Simulation summary

bare W(110) vs. a-SiO2 (4.1 OH/nm²), initial uptake of (cyclopentadienyl)tris(dimethylamido)hafnium after the inhibitor acetylacetone (enol) (100 Pa; a layer with a one-molecule gap in each cell wherever it stays), precursor at 10 Pa
functional: transition-state theory on optB88-vdW//r²SCAN+rVV10 (no better than guessing on published processes)
remark: r2SCAN+rVV10 missed its lab check on sticking probabilities; first steps on ideal surfaces, not a film's selectivity; one patch of a glass that a learned potential made; the limits are for a further step that takes 1 s or no time; the slab has a lower form; this approach missed its lab check on selectivity; uptake on W(110) may be too high
lower estimate of log10 of the relative uptake rate, W(110) vs. SiO2, at T = 150 °C: -1.8
orders of magnitude by which uptake on W(110) is faster than on SiO2 at 150 °C, upper limit: 0.0